With rev-vdW-DF2, we obtain for the surface step Al(C$_2$H$_5$)$_2$* + Ti(CH$_3$)Cl$_3$* → Al(C$_2$H$_5$)$_2$Cl* + Ti(CH$_3$)Cl$_2$* on the aluminum-terminated (110) face of Al$_3$Ti (remark: this method missed its lab check; further bonds break past the saddle) a reaction barrier referenced to the separately adsorbed reactants of 0.54 eV.
With r²SCAN+rVV10//rev-vdW-DF2, we obtain for the reaction SiHBr* → SiH* + Br* on Si-terminated Mo5Si3(110) (remark: the same calculation in rev-vdW-DF2 missed its lab check) an activation barrier relative to the adsorbed reactant of 0.58 eV.
Calculations on Au on Si's site near the interface of pseudomorphic Si0.75Ge0.25 on Si(001) (Δz = 2.0 Å into Si from interface 1, site with coordination 4 (all Si)) with TASK (remark: one site in one model) yield a thermodynamic charge transition level ε(0/-1) referenced to the Si$_{0.75}$Ge$_{0.25}$ valence band maximum of 0.23 eV.
Calculations on the gas-phase dissociative ionization e⁻ + SbH2(NMe2) → SbH2 + NMe2⁺ (rearranged) + 2 e⁻ with CCSD(T)//ωB97X-D3(BJ) (remark: not checked against measurements) yield a thermochemical reaction threshold ΔE(0 K) of 7.81 eV.
With HSE06, we obtain for the Sr$_{Hf}$–Cu$_{i}$ pair in m-HfO$_2$ (charge +2, spin 1/2, about C1 symmetry, nucleus: O with 2 Hf at 2.04 to 2.08 Å, 1 O at 2.09 Å and 1 Sr at 2.37 Å, with the most spin) an oxygen-17 hyperfine interaction tensor eigenvalue closest to zero of 40.9 MHz, an oxygen-17 hyperfine interaction tensor eigenvalue with the middle absolute value of 42.6 MHz, a ¹⁷O principal hyperfine coupling constant (largest in magnitude) of -239 MHz and a core contribution to the ¹⁷O Fermi contact term of 80.2 MHz.
With RPBE on rescaled r²SCAN geometries, we obtain for a free-standing 1.12 nm thick (101) film of Mo$_2$N (I4$_1$/amd, No. 141) (18 atomic layers, Mo termination top and bottom, bulk-truncated d$_{12}$ = 0.94 Å to the mixed Mo/N layer, 300 K, I ∥ [1-1-1]) (remark: not checked against measurements) a ballistic conductance divided by width (G$_b$/W) of 5.56 G₀/nm, a G$_{ballistic}$/A of 0.380 ×10¹⁵ S/m², a bulk-normalized ballistic conductance per area of 0.425 and a σ/σ$_{bulk}$ (same constant τ) of 0.193.
With r²SCAN + Landauer transport, we obtain for B at the (310)[001] Σ5 STGB of bcc W (interstitial solute, areal density 3.15 nm⁻²) (remark: this method missed its lab check on pure metals' clean boundaries; the solute changed the boundary's structure; may not be converged) an excess specific resistance relative to the clean boundary of 0.33 fΩ m², a specific resistance of 1.46 fΩ m², a mean electron reflection probability of 56.0 % and an areal Landauer conductance of 0.3833 ×10¹⁵ S/m².
With optB86b-vdW on r²SCAN geometries, we obtain for Y on Nb's site in NbAl3 (I4/mmm) (rich limits set by the pure elements or spontaneous vacancies, ignoring other compounds) (remark: not checked against measurements) a heat of solution of bulk yttrium at the Nb-rich limit of 1.08 eV and a heat of solution of bulk yttrium at the Al-rich limit of -0.60 eV.
Calculations on [La(C$_2$O$_4$)$_2$(H$_2$O)$_4$]- (solvent: water) (dodecahedral, singlet, ligand bound by 4 carboxyl O; ligand, in any protonation state: oxalate) with B3LYP-D4/C-PCM with no outer waters yield an O-H bond distance (most positive H) of 0.970 Å, an E$_{ZPE}$ of 377.6 kJ mol⁻¹ and a coordination number of lanthanum of 8.
With DD-r²SCAN, we obtain for C on O's site in hexagonal La2O3 (P-3m1) (net spin 0 μB at charge +6 and 1 μB at charge +5, in a metastable form at charge +6) (remark: one charge is never the lowest (negative U); an unsure charge correction; the host also self-traps holes; such values missed their lab check) a vertical emission energy for radiative capture of a hole by the defect in charge state +5 of 0.89 eV and a vertical photoionization energy for hole emission from charge state +6 of 4.87 eV.
With r²SCAN ΔSCF, we obtain for the B$_{Be}$–F$_{O}$ pair in alpha-BeO (charge 0, atom: O with 1 B at 1.45 Å and 2 Be at 1.59 to 1.60 Å, 1.5 Å from the defect) (remark: such values missed their lab check) an O 1s core-level binding energy shift from the defect-free crystal of -0.58 eV, an O 1s BE shift due to initial-state effects, relative to the perfect lattice of -0.32 eV and a screening contribution to the O 1s binding-energy shift with respect to the pristine crystal of -0.26 eV.
With HSE06 on r²SCAN geometries, we obtain for an O atom (bonded to 1 In, 1 Ga and 1 Zn; 3.48 Å from the defect) at two interstitial H from a split H2 (charge 0; as one H on metal and a hydroxyl; the metals nearest to either H are Zn at 1.7 Å, Zn at 1.7 Å, Zn at 2.3 Å, Ga at 2.4 Å and Ga at 2.6 Å) in a-InGaZnO$_4$ at a low density of 5.53 g/cm³ (remark: such values missed their lab check; a learned potential made the glass) a ¹⁷O quadrupole coupling C_Q (eQV_zz/h) of 5.80 MHz.
With r²SCAN ΔSCF on r²SCAN+rVV10 geometries, we obtain for a C atom (in C6H18N3Zr; bonded to 3 H and N; C-N 1.47 Å; one of 5 alike) of reacted Zr(NMe2)4 (split into C6H18N3Zr (on O and Zr) and C2H6N (on Zr)) on bare monoclinic-phase ZrO$_2$ (-111) substrate (0.75 nm⁻² coverage) (remark: not checked against measurements; other products may be lower) a ΔBE C 1s vs. isolated Zr(NMe2)4 molecule (C bonded to 3 H and N, 8-atom average) of -0.34 eV, an initial-state part of the C 1s shift (relative to C bonded to 3 H and N in gaseous Zr(NMe2)4, a mean over 8 such atoms) of 0.80 eV and a final-state effect on the C 1s BE shift relative to C bonded to 3 H and N in gaseous Zr(NMe2)4, an average over 8 such atoms of -1.14 eV.
With rev-vdW-DF2, we obtain for Al(CH$_3$) adsorption on RhAl(110) terminated by both Al and Rh, bearing 6.9 preadsorbed Al(CH$_3$) per nm² (surface cell area 1.01 nm²) (remark: this method missed its lab check on clean surfaces) an E$_f$ [reference phases: Al(s), CH$_4$(g), H$_2$(g)] of 0.03 eV and an adsorption energy difference from the bare surface (positive if weaker) of 0.99 eV.
Calculations on the Ga$_{Si}$–Zr$_{Si}$ pair in α-quartz SiO$_2$ (P3$_2$21, No. 154) (charge 0, spin 1/2, about C1 symmetry, nucleus: Si with 4 O at 1.60 to 1.62 Å, 4.84 Å from the atom with the most spin) with PBEsol on HSE06 geometries (remark: HSE06, which gave the structure, may spread the hole too far) yield a spin-up minus spin-down electron count in the atom's Voronoi cell of 0.000 electrons.
Calculations on an O atom (bonded to 3 In; 3.49 Å from the defect) at an O vacancy (charge 0; the missing O was bonded to 2 In and 1 Ga; nearest metals In at 1.9 Å, In at 2.1 Å, Ga at 2.2 Å, In at 3.6 Å and In at 3.6 Å) in amorphous oxide of In and Ga in the atomic ratio 2:1 with HSE06 on r²SCAN geometries (remark: such values missed their lab check; a learned potential made the glass; it may ionize in a larger cell) yield a ¹⁷O quadrupole coupling C_Q (eQV_zz/h) of 6.21 MHz.